Calculated properties

We ran rev-vdW-DF2 on the band of the Si-O stretch of OH bonded to Si (mixed with the motion of the slab's own bonds; 3 modes per cell) at the reacting site after the step Hf-O-H* + ZnEt2 → Hf-O-ZnEt* + C2H6 (earlier: HfCl4 binds at O-H and loses Cl as HCl, then H2O replaces the grafted group's Cl with OH, releasing HCl (three times)) on OH-terminated α-cristobalite SiO2(101) with 4.9 single Si-OH groups per nm² (simulation cell of 1.6 nm²) (remark: not checked against measurements; the product may have lower forms) and found that its surface-normal component of the infrared intensity per cell is 52 km/mol. When the band of the Si-C stretch of CH3 bonded to Si (mixed with the rock of CH3 bonded to Si; 3 modes per cell) at the reacting site after the step N-H* + SiMe3(NMe2) → N-SiMe3* + HNMe2 on β-Si3N4(10-10) with 4.5 NH2 and 4.5 NH per nm² (1.3 nm² cell) is calculated with r2SCAN+rVV10 (remark: not checked against measurements; the product may have lower forms), the surface-normal component of the infrared intensity per cell is 7.4 km/mol. When the band of the C-C stretch of CH bonded to two C and Ru (the lower in wavenumber of 2 such; one mode per cell) at the reacting site after the step Si-H* + RuCp2 → Si-Ru(C5H5)* + CpH on dimerized Si(100) slab (2×1 reconstruction, one terminal H per dimer atom) (simulation cell of 1.2 nm²) is calculated with rev-vdW-DF2 (remark: not checked against measurements; the product may have lower forms), the surface-normal component of the infrared intensity per cell is 2.9 km/mol. When the band of the Hf-Cl stretch of Cl bonded to Hf (one mode per cell) at the reacting site after the step O-H* + (O)2HfCl2* → (O)3HfCl* + HCl (earlier: HfCl4 binds at O-H and loses Cl as HCl, then the grafted group loses Cl as HCl to another O-H; one surface proton had also moved) on hydroxylated m-HfO2(001) with 7.6 bridging OH/nm² (simulation cell of 1.1 nm²) is calculated with rev-vdW-DF2 (remark: not checked against measurements; the product may have lower forms), the surface-normal component of the infrared intensity per cell is 23 km/mol. We ran rev-vdW-DF2 on the band of the antisymmetric deformation of CH3 bonded to Ru and Si (mixed with the antisymmetric deformation of CH3 bonded to Si; the higher in wavenumber of 2 such; 2 modes per cell) at the reacting site after the step SiHMe3 → SiMe3* + H* on pristine Ru(0001) (simulation cell of 1.0 nm²) (remark: not checked against measurements; the product may have lower forms) and found that its surface-normal component of the infrared intensity per cell is 0.4 km/mol.